DFT results

Q: What does DFT-r2SCAN give for rhombohedral SrPbH₆ in R3̄?
A: The optical reflectivity at a wavelength of 589 nm is 27.34 %, the index of refraction at 589 nm is 3.116, the index of refraction at 193 nm is 1.644 and the optical constant k at λ = 193 nm is 1.574.

Task: estimate the PBEsol+D3(BJ) result for tetragonal Ca₂AgCu₃P₄ in P4̄m2.
Answer: optical reflectivity at a wavelength of 589 nm 42.17 %, index of refraction at 589 nm 3.439, index of refraction at 193 nm 1.527 and optical constant k at λ = 193 nm 1.964

Q: What does DFT-PBEsol give for monoclinic Si₂PN in P2/m?
A: The optical reflectivity at a wavelength of 589 nm is 35.47 %, the index of refraction at 589 nm is 3.744, the optical constant k at λ = 589 nm is 0.838, the index of refraction at 193 nm is 1.997 and the optical constant k at λ = 193 nm is 2.293.

Q: What does SCAN+rVV10 give for cubic ordered Li₂RhAl₀.₂₅Ga₀.₇₅ in P4̄3m (remark: doubtful: the cell isn't fully relaxed)?
A: The optical reflectivity at a wavelength of 589 nm is 68.58 %, the index of refraction at 589 nm is 1.734, the optical constant k at λ = 589 nm is 3.820, the index of refraction at 193 nm is 1.138 and the optical constant k at λ = 193 nm is 1.120.

Q: What does SCAN give for neutral Ta on the In site (TaIn) in tetragonal InTaO₄ in I4₁md (24 atoms/cell) (remark: doubtful: the moment doesn't fit the electron count, so bands are partly filled on this k-mesh)?
A: The optical reflectivity at a wavelength of 589 nm is 9.746 %, the index of refraction at 589 nm is 1.904, the optical constant k at λ = 589 nm is 0.070, the index of refraction at 193 nm is 1.962 and the optical constant k at λ = 193 nm is 1.479.

Task: estimate the DFT-r2SCAN result for monoclinic Sc₂Zn₂Sn in C2/m.
Answer: optical reflectivity at a wavelength of 589 nm 50.96 %, index of refraction at 589 nm 3.106, optical constant k at λ = 589 nm 2.911, index of refraction at 193 nm 1.022 and optical constant k at λ = 193 nm 2.407

Q: What does DFT-PBEsol give for monoclinic Sc₂PdPt₃Zn₃ in Cm?
A: The optical reflectivity at a wavelength of 589 nm is 56.02 %, the index of refraction at 589 nm is 2.911, the optical constant k at λ = 589 nm is 3.344, the index of refraction at 193 nm is 1.489 and the optical constant k at λ = 193 nm is 2.189.

Q: What does mTASK give for monoclinic Ag₅Sn in C2/m?
A: The optical reflectivity at a wavelength of 589 nm is 74.82 %, the index of refraction at 589 nm is 1.630, the optical constant k at λ = 589 nm is 4.356, the index of refraction at 193 nm is 1.052 and the optical constant k at λ = 193 nm is 1.442.

Q: What does DFT-PBEsol give for tetragonal VGeO₄ in I4₁md (remark: doubtful: two programs disagree under PBEsol)?
A: The optical reflectivity at a wavelength of 589 nm is 27.60 %, the index of refraction at 589 nm is 3.175 and the optical constant k at λ = 193 nm is 1.472.

Q: What does DFT (LDA) give for monoclinic WTiSiGe₃ in C2?
A: The optical reflectivity at a wavelength of 589 nm is 54.01 %, the index of refraction at 589 nm is 4.032, the optical constant k at λ = 589 nm is 3.123, the index of refraction at 193 nm is 1.624 and the optical constant k at λ = 193 nm is 3.520.

Q: What does TASK give for monoclinic ZnYInGeN₄ in C2?
A: The optical reflectivity at a wavelength of 589 nm is 17.43 %, the index of refraction at 589 nm is 2.433, the optical constant k at λ = 589 nm is 0.000, the index of refraction at 193 nm is 2.572 and the optical constant k at λ = 193 nm is 1.294.

Task: estimate the HSE06+BSE result for ScSbO4 in P21/c.
Answer: optical reflectivity at a wavelength of 589 nm 12.11 % and index of refraction at 589 nm 2.067